Computed values

crystal	symmetry	system	method	remark	smallest-magnitude principal value of the ⁹¹Zr hyperfine tensor [MHz]	zirconium-91 principal hyperfine coupling (intermediate in magnitude) [MHz]	A(⁹¹Zr) principal value (largest in magnitude) [MHz]
monoclinic zirconium dioxide	P21/c	pair made of La at the Zr position and Ti at the Zr position (La_Zr–Ti_Zr), charge -2, spin 1/2, about C1 symmetry, nucleus: Zr with 7 O at 2.06 to 2.23 Å, 3.27 Å from the atom with the most spin	HSE06 hybrid DFT	hardly checked against measurements for such a metal; the isotropic part is numerically unsure by about 3 MHz; the isotropic part lacks core polarization	-2.51	-2.78	-3.63